First-principles data

TaMo2 [P4/mmm] was studied in LDA (VWN), where its density of states within about 0.2 eV of the Fermi energy equals 0.480 states/eV per atom.
Within HSE06, a (100)-oriented ordered AlP0.6Sb0.4 surface [Imm2] (slab thickness = 4.1 Å) is found to have a calculated band-gap energy of 2.63 eV.
Within HSE06, a (001)-oriented ordered Ge0.2Si0.8 surface [I41/amd] (20.5 Å thick hydrogen-passivated film) is found to have an ionisation energy of 5.09 eV.
Within r2SCAN+rVV10, a (100)-oriented SrFeRhAs2 surface [I-4m2] (slab thickness = 7.9 Å) (remark: doubtful: it includes the strain energy of another functional's geometry) is found to have a surface energy of 0.96 J/m².
A neutral Cd-on-Hg antisite (CdHg) in ordered Cd0.6Hg0.4Te [Cm] (30-atom simulation cell) was studied in HSE06, where its average outward relaxation of the first-neighbor shell around the defect equals -0.001 Å and its largest atomic shift in the host crystal equals 0.004 Å.
Within mTASK, an O substitutional on P (OP) in ordered AlP0.4Sb0.6 [I-4m2] (substitution level 1/10) is found to have a net spin magnetic moment per cell of 0.998 μ_B.
A neutral H interstitial defect (H_i) in LaInO [P4/nmm] (24-atom simulation cell) was studied in r2SCAN, where its density of states within about 0.4 eV of the Fermi energy equals 0.365 states/eV per atom.
Within HISS, a (11-20)-oriented InBiO2 surface [R-3m] (slab thickness = 8.4 Å) (remark: doubtful: it includes the strain energy of another functional's geometry) is found to have a surface energy of 0.92 J/m².